Calculated properties

Q: What does PET-OMat-S+D3(BJ) (machine-learned potential) give for Cd5 Hg3 S8 (P3m1, no. 156) ((11-20) plane strained biaxially by +1.6%)?
A: The strain energy per atom is 2.936 meV per atom and the ⟨σ_∥⟩ (tension positive) is 1.183 GPa.

Q: What does Buckingham (force field) give for anatase (titanium(IV) oxide) ((001)-plane biaxial strain: -3%, cell clamped out of plane)?
A: The strain energy per atom is 38.23 meV per atom and the ⟨σ_∥⟩ (tension positive) is -19.74 GPa.

Q: What does PET-OMat-S (machine-learned potential) give for NaMnPO5 (P-1) (+1.5% shear strain between [001] and [010])?
A: The strain energy per atom is 0.226 meV per atom and the shearing stress is 0.453 GPa.

Task: estimate the PET-OMAD-S (machine-learned potential) result for zinc blende cadmium(II) selenide ((110) plane strained biaxially by +1.6%).
Answer: strain energy per atom 3.480 meV per atom and ⟨σ_∥⟩ (tension positive) 1.230 GPa

Q: What does PBEsol give for calcium fluorotitanate (CaTiF6) (Fm-3m, no. 225) ((001) plane strained biaxially by +2%)?
A: The strain energy per atom is 6.634 meV per atom and the ⟨σ_∥⟩ (tension positive) is 2.884 GPa.

Q: What does MACE-MPA-0 (machine-learned potential) give for dizirconium silicide (Zr2Si) (I4/mcm, no. 140) (+1.5% strain along the [001] axis, no transverse cell relaxation)?
A: The strain energy per atom is 2.721 meV per atom and the uniaxial stress (tension positive) is 2.957 GPa.

Q: What does PBEsol give for CaSeO3 (P21/c) (+0.75% biaxial strain in the (010) plane)?
A: The strain energy per atom is 0.360 meV per atom and the ⟨σ_∥⟩ (tension positive) is 0.853 GPa.

Q: What does PET-OMat-S (machine-learned potential) give for BiTiF6 (R-3) (+1.5% uniaxial strain along [0001], other dimensions held) (remark: doubtful: it relaxed to a cell whose proportions differ from the given one's by over 8%)?
A: The strain energy per atom is 0.319 meV per atom and the uniaxial stress (tension positive) is 0.425 GPa.